According to HSE03, Ca2LaIr [Cmcm] has a calculated band gap of 0.00 eV.
At the HSE level, paramontroseite vanadium(IV) oxide [Pnma, no. 62] ((010) plane strained biaxially by -1.6%) (remark: doubtful) shows a calculated band gap of 0.78 eV. Experiment gives unstrained VO2 (phase not stated) a band gap of 0.67 eV (semiconducting state, below transition).
At the HSE level, ScF3 (scandium(III) fluoride) [P63/mmc, no. 194] shows a calculated band gap of 7.20 eV.
At the HSE level, AlIn5P3Sb3 [P3m1, no. 156] shows a calculated band gap of 0.00 eV.
At the HSE level, Sb4Ta2O11 [P-1, no. 2] shows a calculated band gap of 3.77 eV.
According to r²SCAN, ZnHgPb2Se4 [Pmmm, no. 47] has a calculated band gap of 0.00 eV.
According to SCAN+rVV10, Pb7SSe5Te [R3m, no. 160] has a calculated band gap of 0.62 eV.
According to HSE06@PBE, an ultrathin sheet of Ga2InTeSe2 (uniaxial strain of +1% in the sheet plane, transverse to the shortest primitive vector) has a calculated band gap of 1.82 eV.